Calculated properties

Ag2TaPO6 [C2/m] was studied in PBEsol, where its formation energy equals -1.84 eV per atom. Within PET-OMat-S (machine-learned potential), MoAg [R-3m] is found to have a formation energy of 0.53 eV per atom. Within r2SCAN, ZrRuCoIn [F-43m] is found to have a formation energy of -0.35 eV per atom. Within r2SCAN+rVV10, Cd3ZnS2Te2 [R3m] is found to have a formation energy of -0.66 eV per atom. CuZnSi2O6 [P3m1] was studied in PBEsol, where its formation energy equals -1.60 eV per atom. Within LAK, TaNbAsP [Cm] (remark: doubtful: it includes the strain energy of another functional's geometry) is found to have a formation energy of -0.78 eV per atom. Within MACE-MPA-0 (machine-learned potential), SbAlPAs [Pmm2] is found to have a formation energy of -0.05 eV per atom. As measured, ZnAl2O4 (cubic, Fd-3m) has a formation enthalpy of -2071.1 kJ/mol, or -3.0665 eV/atom (298 K). ZnAl2O4 [P-42m] was studied in PBEsol, where its formation energy equals -2.51 eV per atom.